Simulation summary

hexagonal close-packed Pd, biaxially strained by +1% in the (10-10) plane by rev-vdW-DF2 -> mean density of states in a window of roughly ±0.2 eV centred on E$_F$ 2.375 states/eV per atom, Fermi-surface average of v$_F$ 2.456 10⁵ m/s, average in-plane stress (tensile positive) 2.270 GPa
ZrGeO4 (space group P21/m), at 6 GPa by r2SCAN -> unit-cell parameter a 6.943 Å, lattice constant b 3.570 Å, unit cell dimension c 5.860 Å, crystallographic density D$_x$ 5.783 g/cm3, mean NN distance 1.855 Å, average of the 8 shortest interatomic distances from the Ge site 2.231 Å